Computed values

Formula, Case, Functional, Remark, Result
reaction Ru(C6H6)(chd)* + O* → Ru(chd)* + cyclo[CH(O)CHCHCHCHCH]* on Ru(0001), "chd: 1,3-cyclohexadiene", r²SCAN+rVV10//rev-vdW-DF2, this method puts whole depositions too far uphill, reaction energy with each species adsorbed separately -1.21 eV
CCHCHCHC(C)CC* → CCHCHCHCC* + C2* on Mo(321), -, RPBE//rev-vdW-DF2, not checked against measurements, reaction energy with each species adsorbed separately -0.87 eV
amorphous SiO2 surface bearing 4.1 OH groups per nm², "reaction [C2H2N3]* + Ru(tmm)(CO)3 → [C2H2N3]Ru(tmm)(CO)2* + CO (Ru(tmm)(CO)3 = tricarbonyl(trimethylenemethane)ruthenium) at a full inhibitor layer of 1,2,4-triazole (bound by triazole + OH* → C2H2N3* + H2O; 3.4 per nm²), 1.45 nm² surface unit cell", HSE06-D3(BJ)//r²SCAN+rVV10, not checked against measurements; one patch of a glass that a learned potential made; the slab has a lower form, energy change of reaction from isolated reactants to adsorbed products 0.35 eV; overall energy change of reaction from isolated reactants to isolated products 0.54 eV
"conversion of surface-bound cyclo[C(C)CHCHCHCH] to cyclo[C(C)CCHCHCH] by O adatoms, with OH* as co-product, on Rh(211)", -, optB88-vdW//rev-vdW-DF2, not checked against measurements, reaction energy with each species adsorbed separately 0.28 eV